Calculated properties

When Ba4P2ClBr [#10] is calculated with DFT-LDA (remark: doubtful), the mean electron mass is 0.47 electron masses.

We ran LAK on Ba3Mg3AsN2H3 [#146] and found that its mean electron mass is 0.54 electron masses.

We ran N12 on SrAg2Se2 [I4/mmm] and found that its mean electron mass is 0.08 electron masses.

We ran AM05 on Mg2SiTe2Se2 [#42] and found that its mean electron mass is 0.70 electron masses.

We ran SCAN on Zr2S4Br3Cl [#1] and found that its mean electron mass is 2.67 electron masses.

We ran SCAN+rVV10 on the cesium gold bromide Cs2AuBr [#160] and found that its mean electron mass is 0.42 electron masses.

We ran TASK on the calcium platinum selenide Ca2PtSe [#166] and found that its mean electron mass is 0.25 electron masses.

When CaZn2As2 [P-3m1] (-2% biaxial strain in the (0001) plane) is calculated with DFT (r2SCAN), the mean electron mass is 0.30 electron masses.

We ran r2SCAN+rVV10 on Pb3CdSe3Te [#160] and found that its mean electron mass is 0.21 electron masses.

When Ag2GaBO4 [#82] is calculated with N12-SX, the mean electron mass is 0.38 electron masses.

When the cesium silver tin oxide CsAgSn2O3 [#5] is calculated with DFT-LDA, the mean electron mass is 0.63 electron masses.

When the barium indium phosphide BaInP [#156] is calculated with N12 (remark: doubtful), the mean electron mass is 1.44 electron masses.

When SrMgS2O8 [P-3m1] is calculated with DFT (PBEsol), the mean electron mass is 0.52 electron masses.

We ran DFT-LDA on the beryllium indium aluminum sulfide BeInAlS4 [#82] and found that its mean electron mass is 0.27 electron masses.

When the cadmium mercury zinc sulfide CdHg4Zn3S8 [#160] is calculated with r2SCAN+D3(BJ), the mean electron mass is 0.09 electron masses.

When the zinc mercury sulfide Zn5Hg3S8 [#156] is calculated with WC, the mean electron mass is 0.10 electron masses.

We ran hybrid DFT (HSE06) on MgGa2SeSTe2 [#1] and found that its mean electron mass is 0.22 electron masses.

When the strontium calcium arsenide SrCa2As2 [#164] is calculated with PBEsol+D3(BJ), the mean electron mass is 0.66 electron masses.

When CaAs2S4 [#166] is calculated with r2SCAN+D3(BJ), the mean electron mass is 0.29 electron masses.

When the beryllium zinc sulfide BeZn4S5 [#119] is calculated with DFT (r2SCAN), the mean electron mass is 0.23 electron masses.

When the lithium aluminum selenide LiAlSe2 [#164] is calculated with SCAN+rVV10, the mean electron mass is 0.36 electron masses.

We ran WC on the cesium rubidium telluride Cs3RbTe2 [#115] and found that its mean electron mass is 0.34 electron masses.

We ran rMS-RPBEl on Au2Al2SeS3 [#1] and found that its mean electron mass is 0.27 electron masses.

When K3NaTe2 [P-4m2] is calculated with MGGAC, the mean electron mass is 0.34 electron masses.

We ran DFT-LDA on the magnesium aluminum selenide MgAl2Se4 [#111] and found that its mean electron mass is 0.19 electron masses.

When MgZn2SeTe2 [#156] is calculated with MS-PBEl, the mean electron mass is 0.13 electron masses.

When Ga4AlSb4As [Imm2] is calculated with DFT (r2SCAN) (remark: doubtful), the mean electron mass is 0.15 electron masses.

We ran SG4 on the sodium tin fluoride Na2SnF6 [#162] and found that its mean electron mass is 0.69 electron masses.

We ran hybrid DFT (HSE06) on the beryllium copper tin telluride BeCu2SnTe4 [#82] and found that its mean electron mass is 0.21 electron masses.

We ran optB88-vdW on the strontium magnesium bismuth antimonide SrMg2BiSb [#63] (remark: doubtful) and found that its mean electron mass is 0.29 electron masses.

We ran DFT (PBEsol) on the copper zinc aluminum selenide Cu2ZnAl2Se5 [#8] and found that its mean electron mass is 0.10 electron masses.

We ran vdW-DF-C09 on Na2BaSiTe4 [I-42m] and found that its mean electron mass is 0.35 electron masses.